Calculated properties

Q: What does HSE give for an As dangling-bond site (back-bonded to one As, one Ga and one In) with the As replaced by Se, near the Al2O3/As-terminated In0.5Ga0.5As(001) interface (0.9 Å into the In0.5Ga0.5As from interface 1, the upper As-terminated (001) face of In0.5Ga0.5As against Al2O3) (remark: one site in one model; not checked against measurements)?
A: The passivation reaction energy (negative if exothermic) exchanging atoms with trigonal Se and grey As (Fermi level at mid-gap of In0.5Ga0.5As) is -1.07 eV.